Calculated properties

[r²SCANh] CaZn15Si8O32 (space group P1): volume = 13 Å³/atom